| Crystal | Symmetry | Functional | Result |
|---|---|---|---|
| CuSi2N3 | Cmc21 | HSE06 | theoretical smallest direct band-gap energy E_g,dir 3.76 eV |
| ScIrSi | Pnma | r2SCAN | formation enthalpy -1.2 eV atom⁻¹ |
| Mo3TiB8 | P21/m | r2SCAN | orientationally averaged coefficient of linear thermal expansion α_L at 300 K from fully quasiharmonic r²SCAN calculations 5.9 ×10⁻⁶ K⁻¹; proportion of the positive part of the thermal expansion coefficient α at 300 K cancelled by phonons with Grüneisen parameter γ < 0, from the r2SCAN functional 0.00 % |
| Co2FeMn2 | R-3m | r2SCAN | density 7.77 g/cm^3; energy relative to competing phases 153 meV per atom; E_coh 4.19 eV atom⁻¹; N(E_F) 0.68 per eV per atom |